First-principles data

Q: What does r2SCAN give for MgZnSn (F-43m)?
A: The e-ph coupling constant is 0.253 and the mean free path le of conduction electrons at 300 K is 17.57 nm.